## amorphous InGaZnO4, Ga atom (neighbours O at 1.82, 1.84, 1.84 and 1.90 Å; nearest metal In at 3.01 Å; 2.5 Å from the defect) at interstitial H (charge +1; as a hydroxyl; nearest metals Ga at 2.5 Å, Zn at 2.5 Å, Zn at 2.7 Å, Ga at 2.8 Å and Ga at 3.0 Å)
LAK on r2SCAN geometries results
remark: such values missed their lab check; a learned potential made the glass; includes a lasting rearrangement of the glass
C_Q(⁷¹Ga): 9.9 MHz
quadrupole asymmetry parameter η: 0.38

## SiO₂(101) surface in the α-cristobalite phase with a silanol number of 4.9 OH/nm² (single silanols), etch step (*O)2(*S)SiF + HF(g) + HF(g) → (*O)2SiF2 + *SH + HF(g) (HF breaking the Si-S back bond, with a second HF as the proton's relay; S in place of one of the site's O neighbours), periodic slab with a lateral area of 1.63 nm²
HSE06-D3(BJ)//r2SCAN+rVV10 results
remark: r2SCAN+rVV10 missed its lab check on barriers
reaction barrier measured from the adsorbed initial state: 1.49 eV
E(TS) − E(separated reactants): 0.41 eV
reverse barrier from the adsorbed products: 0.63 eV

## V_O + H near the interface of a-HfO₂ on a-In₂O₃, in the amorphous HfO₂, 1.0 Å away from interface 1
HSE results
remark: one site in one model; the passivant doesn't stay bonded at the defect; its depth differs with its charge
total spin magnetisation in charge state +3: 0.00 μB
H–O bond length, the shortest bond of the H atom, in charge state +3: 0.977 angstrom
IAO-based partial atomic charge on H at total charge +3: 0.37 e

## a-Al₂O₃ (7.2 OH/nm²), trichloro(propyl)silane adsorbed, 1.11 nm² slab cell, gas phase at 10 Pa
transition-state theory on ωB97M-V//r2SCAN+rVV10 results
remark: not checked against measurements; includes a surface proton's move; one patch of a glass that a learned potential made; the slab has a lower form
log10 of the equilibrium site occupancy (fraction of sites) by the intact molecule at 250 °C, neglecting reactions: -5.5

## layered hexagonal (held flat) Ga0.75Sc0.25N with In on 4.17% of the cation sites, stress-free, one quasi-random Ga34Sc12In2N48 cell
r2SCAN+rVV10 results
remark: not checked against measurements
energy referenced to the wurtzite polymorph: 266.1 meV per formula unit

## diamond cubic Si, iron at an interstitial site adjacent to a gallium substitutional (Feᵢ–Ga_Si), charge +1, spin 2, about Cs symmetry, nucleus: Si with 4 Si at 2.35 to 2.36 Å, 4.8 Å from the atom with the most spin, mean of 2 alike
r2SCAN on HSE06 geometries results
spin-up minus spin-down electron count in the atom's Voronoi cell: 0.037 electrons

## transition state in the aqueous oxidation of the Ge-H bond of Ge(SiH3)2(OH)-H (a cluster model of SiGe) by H2O2, 3 further explicit waters, etchant at 1 mol/L, one-step oxidation; at this point: Ge-O forms, H-O forms, Ge-H breaks, O-O breaks and 3 H transfers
ωB97M-V/SMD//B3LYP-D4 results
remark: probably too high, as this functional overestimates saddles with a long O-O bond
Ge-H WBO (bond to leaving group): 0.60
IAO charge on the central Ge atom: 0.52 e
leaving-hydrogen IAO charge: 0.03 e
forming-bond Ge–O Wiberg index: 0.11

## gaseous NbF2⁺, triplet, cation of: niobium difluoride
B2GP-PLYP-D3(BJ)//ωB97X-D3(BJ) results
remark: the singlet is spin-contaminated, so the true gap is probably about twice this
singlet–triplet electronic energy gap (E_S − E_T): 0.25 eV

## Cu(111) (clean surface), reaction HfCp(NMe2)3 → Hf(C5H5)(NMe2)2* + NMe2* (HfCp(NMe2)3 = (cyclopentadienyl)tris(dimethylamido)hafnium) at a full inhibitor layer of 1,3-dimethylimidazol-2-ylidene (bound by IMe → C5H7N2* + ½ H2; 3.4 per nm²), 1.48 nm² slab cell, gas phase at 10 Pa
transition-state theory on r2SCAN+rVV10 results
remark: not checked against measurements; a surface atom is drawn up, over an unknown barrier; from a constrained structure, not a true saddle; with estimated vibrations
log10 A (s⁻¹), reaction from the adsorbed state, 250 °C: 9.8
log10 of the rate constant from the adsorbed state in s⁻¹ at 250 °C: -26.1

## aqueous conversion of [Pb(CH2N5)(H2O)4]⁺ (roughly square pyramidal, singlet, ligand bound by 1 ring N) to [Pb(CH2N5)(H2O)3]⁺ (seesaw, singlet, ligand bound by 1 ring N), balanced by liquid water; ligand, in any protonation state: 5-aminotetrazolate
PBE0-D3(BJ)/SMD//B3LYP-D4 with no outer waters results
remark: not checked against measurements
Gibbs energy change under standard-state conditions at 25 °C: 2.0 kJ mol⁻¹

## amorphous phase of In-Ga-Zn-O with 2:1:2 cation stoichiometry, In atom (bonded to 5 O; 2.50 Å from the defect) at interstitial H (charge +1; as a hydroxyl; nearest metals In at 2.5 Å, Ga at 2.7 Å, In at 2.7 Å, In at 2.9 Å and Ga at 2.9 Å)
r²SCAN results
remark: such values missed their lab check, which had only other elements; a learned potential made the glass
¹¹⁵In quadrupole coupling C_Q (eQV_zz/h): -302 MHz
quadrupole asymmetry parameter η: 0.83

## rutile TiO₂ with 2 Ti replaced by Dy and 1 oxygen vacancy in a supercell of 12 formula units, energetically most favorable arrangement found, stress-free (P1), referred to the ideal rutile cell with a ≤ b
GGA-PBEsol results
remark: not checked against measurements; the rutile cell is partly reconstructed; the rutile cell can't hold a distortion that may lower it; the cell is polar, so this may be a frozen ferroelectric's response; undoped rutile TiO2 comes out much too soft; includes local shifts around the defects
formal-charge ionic polarization: 9.6 μC/cm2

## Ca-deficient CaTiO₃ perovskite (1 Ca vacancy and 2 H on interstitial sites per 8 f.u.), lowest-energy configuration found, zero stress, space group P1, pseudocubic axes a ≤ b ≤ c, single-domain response at 0 K and constant strain
DFT-LDA results
remark: the same calculation in r2SCAN+rVV10 missed its lab check; the cell is polar, so this may be a frozen ferroelectric's response; r2SCAN+rVV10 overestimates undoped CaTiO3's permittivity
mean static relative permittivity: 87.7
static dielectric constant ε_0 in the a direction: 77.3
zero-frequency dielectric constant for E ∥ b: 139
static relative permittivity along the c axis: 46.4

## the reaction O2* → 2 O* on Ru(0001) precovered with 1.3 chd per nm², 1.59 nm² cell, chd: 1,3-cyclohexadiene
rev-vdW-DF2 results
remark: this method missed its lab check on clean surfaces' barriers; the search may have missed a lower arrangement of the layer; any barrier to entering the layer is left out; the saddle is mainly another motion than the bond's breaking
apparent activation energy relative to the gas-phase reactant: -2.34 eV

## the intrinsic stacking fault on (1 1 1) with displacement vector 1/6[1 1 -2] in fcc Ir
r²SCAN results
radius of the largest empty sphere, measured to the nearest nucleus: 1.93 angstrom

## bare TiN(100), O atom (in OH; bonded to H, and to Ti of the surface; donating an H bond to O; one of 2 alike) of reacted H2O2 (split into 2 × OH (on Ti)), coverage 0.86 per nm²
r2SCAN ΔSCF on r2SCAN+rVV10 geometries results
remark: not checked against measurements; other products may be lower
O 1s core-level shift relative to O bonded to H and O in gas-phase H₂O₂ (adsorbate-free surface's work function added): -7.57 eV
initial-state part of the O 1s shift (relative to O bonded to H and O in gaseous H2O2, after adding the adsorbate-free surface's work function): -3.48 eV
final-state (screening) part of the O 1s shift (relative to O bonded to H and O in gaseous H2O2, after adding the adsorbate-free surface's work function): -4.09 eV

## gas-phase ligand-exchange TS for Ni(CH₂CHCH₂)₂ + SiH₂Cl₂ → Ni(CH₂CHCH₂)Cl + SiH₂ClCH₂CHCH₂, singlet PES
ωB97X-D3(BJ) results
absolute value of the imaginary frequency: 50 1/cm
r_Ni–Si (extra reactant–reactant bond): 2.29 angstrom
Ni-Si MBO (additional reactant–reactant bond): 0.55
Hirshfeld charge of the first reactant fragment: 0.32 e

## O adsorbed on clean W(110), coverage 7.1 nm⁻², lateral cell area of 0.85 nm²
r2SCAN+rVV10 results
broken back-bond count per simulation cell: 0.0

## bare Co(0001) slab, surface Co atom (bonded to H and 9 Co, and to Si of the adsorbate; 0.1 Å above the adsorbate-free surface's top heavy atom) beside reacted SiH(NMe2)3 (split into C6H18N3Si (on Co) and H (on Co)), coverage = 1.19/nm2
r2SCAN+rVV10 results
remark: other products may be lower
d(Co–H): 1.67 angstrom
shortest Co–Co bond length: 2.46 angstrom
largest bond length d(Co–Co): 2.51 angstrom
Co–Si(ads) bond length: 2.31 angstrom

## gas-phase dissociative electron attachment e⁻ + MoCpF → MoCp + F⁻
CCSD(T)//ωB97X-D3(BJ) results
remark: not checked against measurements; some of this molecule's thresholds have a large triples correction
0 K thermochemical limit for the reaction: 3.24 eV

## perovskite-type SrZrO₃ in which barium replaces 4 of the strontium atoms in 8 formula units, a single unstressed quasirandom supercell of Pmm2 symmetry, pseudocubic cell edges a ≤ b ≤ c
r2SCAN+rVV10 results
remark: not checked against measurements; includes local shifts around the defects
average polar displacement of Zr along a: 0.000 angstrom
site-averaged Zr polar displacement δ_b: 0.000 angstrom
average Zr polar off-centering along c: 0.002 angstrom
formal-charge ionic polarization: 0.4 μC/cm2

## pristine (1̄11) facet of m-HfO₂, C atom (bonded to 2 H, C and Al; C-C 1.54 Å, C-Al 1.98 Å) of intact adsorbed AlEt3, coverage = 0.76/nm2
PBEsol ΔSCF on r2SCAN+rVV10 geometries results
remark: not checked against measurements
C 1s CLS (ref. C bonded to 2 H, C and Al in AlEt3 gas): -1.23 eV

## reaction MoCp(CO)2(NO)(g) + 3/2 O2(g) → Mo(s) + HCN(g) + 6 CO(g) + 2 H2(g)
ωB97M-V with measured sublimation enthalpies results
remark: this method missed its lab check
ΔH(298 K) of reaction: -3.75 eV

## amorphous indium-gallium oxide (1:1 In:Ga), O atom (bonded to 2 In and 1 Ga at 1.84 to 2.24 Å), sample 1, generated by quenching, no defect introduced
LAK on r2SCAN geometries results
remark: such values missed their lab check; a learned potential made the glass
¹⁷O quadrupolar coupling constant C_Q: 5.31 MHz

## anatase TiO2, (112) film at -3% biaxial strain, space group C2/c, the ideal anatase cell's axes a ≤ b
DFT-LDA results
remark: not checked against measurements
unit-cell dimension a: 3.727 angstrom
lattice parameter b: 3.727 angstrom
unit cell parameter c: 9.330 angstrom
V/f.u.: 32.30 Å^3
maximum absolute deviation of the lattice angles α, β, γ from 90°: 2.9 °

## single Hf atom on freestanding pristine monolayer 1T-ZrS₂
HSE06+rVV10 on r2SCAN+rVV10 geometries results
remark: the same calculation in r2SCAN+rVV10 missed its lab check; may not be converged
binding strength at the deepest site, measured from the isolated atom (positive if bound): 5.39 eV
ΔE_TS for atom permeation, referenced to the gas-phase atom: -3.18 eV

## amorphous Si₃N₄ slab terminated by NH₂ (4.3 nm⁻²) and NH (4.3 nm⁻²), O atom (bonded to O, and to N of the surface) of intact adsorbed O3, coverage = 0.86/nm2
HSE06 ΔSCF on r2SCAN+rVV10 geometries results
remark: its lab check passed, but had no case like this; one small patch, and a learned potential made the glass; the surface is metastable, as it has a lower form; at best metastable, as a reacted form is lower; less sure, as electrons probably drifted into a level that the hole pulls down
O 1s XPS binding energy referred to the vacuum level of the surface before adsorption and calibrated to a single measured peak: 537.60 eV

## gaseous CoCl2(NH2), name: amidodichlorocobalt
ωB97X-D3(BJ) results
center-to-ligand Co-Cl separation: 2.112 angstrom
cobalt–nitrogen distance: 1.814 angstrom
Cl–Co–Cl angle: 126 °
Cl-Co-N bond angle: 117 °

## R-type (AbA BcB) heterobilayer of WSSe atop MoSe₂ (Se-W-S with Se at the interface), stacking order: bottom → top, anions: uppercase, in-plane lattices: strained to match
rev-vdW-DF2 results
remark: not checked against measurements
electrostatic potential difference (vacuum above minus vacuum below): -722.9 mV
interlayer shear phonon frequency with the layers treated as rigid: 16.3 1/cm
layer-breathing mode (LBM) frequency for rigid layers: 28.1 1/cm

## gaseous Ir(acac)(CO), name: (acetylacetonato)(carbonyl)iridium
ωB97M-V without VV10//ωB97X-D3(BJ) results
μ: 4.43 D

## Al3Sc (Pm-3m), I trapped at a vacancy of Al, I next to 4 Sc and 8 Al, including the vacancy's formation, I taken from I2 gas, removed Al referred to the pure element
RPBE on rescaled r2SCAN geometries results
remark: not checked against measurements
solution energy without ZPE correction: 3.11 eV
solution energy E_sol with r²SCAN ZPE: 3.12 eV

## rhodium incorporated at one Si lattice site 2.5 Å beneath the Si-terminated (112) surface of MoSi₂ (tetragonal)
RPBE on rescaled rev-vdW-DF2 geometries results
remark: the same calculation in rev-vdW-DF2 missed its lab check on pure metals
energy to replace one silicon atom with rhodium using the elemental solids as reservoirs: 1.51 eV
segregation energy E_seg with respect to the same type of site at a depth of 4.4 Å (negative if this site is favoured): -0.78 eV